Computed values

Calculations on Hg3TeSe2 (space group Cmc2_1, no. 36) (-3% uniaxial deformation along [001]) with PET-OMat-S (machine-learned potential) yield a volume of 32.4 Å³ per atom.
With SOGGA, we obtain for C5FeO5 (space group C2/c) (at 4 GPa) (remark: doubtful) a hole mass (harmonic mean over directions) of 4.925 m_e.
With CHGNet 0.3.0 (machine-learned potential), we obtain for Heusler MnFe2Si (-1% biaxial strain parallel to (001)) an energy relative to the unstrained cell of 0.331 meV/atom and a mean in-plane stress, positive in tension of -0.664 GPa.
Calculations on MgHg5Te6 (space group P3m1, no. 156) with MN15 yield a calculated smallest direct gap of 0.641 eV.
Calculations on C4H5F2NO2 (space group P2_1/c, no. 14) (external pressure of 4.5 GPa) with r²SCAN+D3(BJ) yield an electron effective mass of 2.75 electron masses.
Calculations on InAl5SbAs5 (space group P3m1, no. 156) (external pressure of 2 GPa) with HSE06 hybrid DFT yield a calculated band gap of 1.40 eV.
With r²SCAN+rVV10, we obtain for HgGeSe (space group P3m1, no. 156) a volume of 25.0 Å³ per atom.
With GW (G₀W₀@HSE06), we obtain for C3H5N9 (space group P-1, no. 2) (+3% biaxial strain parallel to (001)) a calculated smallest direct gap of 7.026 eV.